Computed values

Ti2Sn (space group P63/mmc, hexagonal) / LDA (remark: doubtful: the average over energy may be far from the value at the Fermi level itself, and can even change the other way) / mean density of states in a window of roughly ±0.2 eV centred on EF: 0.669 states/eV per atom
In2AlGaSe4 (space group P1), +1.6% biaxial strain in the (010) plane / HSE06 / theoretical band gap: 0.8 eV
SrMnP (space group P4/nmm) / LDA / net spin moment: 0.4 μB per atom
Fe5Co2Ni (space group R3m, rhombohedral), (0001) in-plane biaxial strain of +1.2% / PBEsol+DMFT / max. long-lived d moment (PM state): 2.251 Bohr magnetons / instantaneous d-shell moment (maximum over sites): 2.592 Bohr magnetons
Fe7Co5PtNi (space group P4mm, tetragonal) / EAM (force field) / volume per atom: 11 Å³/atom
Ag8Al2P (space group C2/m, monoclinic) / MS1 (remark: doubtful: it includes the strain energy of another functional's geometry) / ΔEf: 0.0 eV per atom
NaFeClBr3 (space group P1, triclinic) / PBEsol / volume per atom: 34 Å³/atom
Ti3VB4 (space group Cm, monoclinic), uniaxially strained by +0.75% along [100] / SevenNet-l3i5 (machine-learned potential) / volume per atom: 10 Å³/atom
SiSe2 (space group Ibam) / LAK / median optical transition energy: 6.970 eV
carbon dioxide (space group P42/mnm, tetragonal), at p = 1 GPa / LDA / theoretical band gap: 6.2 eV
YRu2GeP (space group I4mm) / MACE-MPA-0 (machine-learned potential) / modulus of rigidity (Hill average): 64.34 GPa / E_VRH: 167.6 GPa / elastic stiffness constant C11: 242.1 GPa / elastic stiffness constant C12: 90.11 GPa / elastic stiffness constant C13: 102.4 GPa / elastic stiffness constant C33: 203.3 GPa
V3Cr2 (space group I4/mmm, tetragonal) / r²SCAN / volume per atom: 12 Å³/atom